First-principles data

formula & space group & case & functional & remark & result \\
\hline
CuGe & P63/mmc & neutral Cu-on-Ge antisite, 32-atom cell & BEEF-vdW & - & near-Fermi-level density of states (DOS, window half-width ≈ 0.4 eV) 0.328 states/eV per atom \\
CaMgIn & Pnma & - & SCAN+rVV10 & - & near-Fermi-level density of states (DOS, window half-width ≈ 0.4 eV) 0.588 states/eV per atom \\
Pd3S & Cmcm & P substituting for S, 6.25% P & HSE06 & - & near-Fermi-level density of states (DOS, window half-width ≈ 0.4 eV) 0.315 states/eV per atom \\
tetragonal PtPd8 intermetallic & I4/mmm & - & rev-vdW-DF2 & - & near-Fermi-level density of states (DOS, window half-width ≈ 0.4 eV) 1.747 states/eV per atom \\
alpha-MoB2 & P6/mmm & neutral B vacancy, 24-atom cell & r2SCAN & doubtful: the average over energy may be far from the value at the Fermi level itself, and can even change the other way & near-Fermi-level density of states (DOS, window half-width ≈ 0.4 eV) 0.435 states/eV per atom \\
SrScP & P4/nmm & B substituting for P, 1 in 8 & r2SCAN+rVV10 & - & near-Fermi-level density of states (DOS, window half-width ≈ 0.4 eV) 0.713 states/eV per atom \\
ZrTe & P-6m2 & Na substituting for Zr, 4.17% Na & r2SCAN & - & near-Fermi-level density of states (DOS, window half-width ≈ 0.4 eV) 0.342 states/eV per atom \\
Heusler Co2MnGa & - & Pd atom occupying a Mn lattice site, 1 out of 8 & MS-PBEl & - & near-Fermi-level density of states (DOS, window half-width ≈ 0.4 eV) 0.704 states/eV per atom; electron spin polarization in an energy window around EF 27.94 %; highest spin moment of any atom 2.856 μB \\
monoclinic vanadium niobium oxide (VNbO4) & C2/m & - & PBEsol & - & near-Fermi-level density of states (DOS, window half-width ≈ 0.4 eV) 0.480 states/eV per atom; electron spin polarization in an energy window around EF 90.81 %; highest spin moment of any atom 1.648 μB \\
tetragonal Sr4PtAg intermetallic & P4/mmm & - & SG4 & - & near-Fermi-level density of states (DOS, window half-width ≈ 0.4 eV) 0.632 states/eV per atom \\
TiPt2CuAl2 & P2/m & neutral Ti-on-Pt antisite (13-fold site), 36-atom cell & SOGGA & - & near-Fermi-level density of states (DOS, window half-width ≈ 0.4 eV) 0.524 states/eV per atom \\
FeBi2 & I4/mcm & Sn substituting for Bi, 1 in 16 & LDA & - & near-Fermi-level density of states (DOS, window half-width ≈ 0.4 eV) 0.994 states/eV per atom; electron spin polarization in an energy window around EF -51.87 %; highest spin moment of any atom 2.210 μB \\
tetragonal NbMo4 intermetallic & I4/m & Zr atom occupying a Nb lattice site, 1 out of 5 & MS0 & - & near-Fermi-level density of states (DOS, window half-width ≈ 0.4 eV) 0.523 states/eV per atom \\
Mn5Si3-type pentatitanium trisilicide & - & In atom occupying a Si lattice site, 1 out of 12 & HSE06 & - & near-Fermi-level density of states (DOS, window half-width ≈ 0.4 eV) 0.424 states/eV per atom \\
cubic Y12Ni6Sn intermetallic & Im-3 & neutral Y vacancy, supercell size: 38 atoms & HSE06 & - & near-Fermi-level density of states (DOS, window half-width ≈ 0.4 eV) 0.648 states/eV per atom \\
Y3IrRhPtZn3 & P3 & Pd substituting for Rh, 1 in 6 & HISS & - & near-Fermi-level density of states (DOS, window half-width ≈ 0.4 eV) 0.444 states/eV per atom \\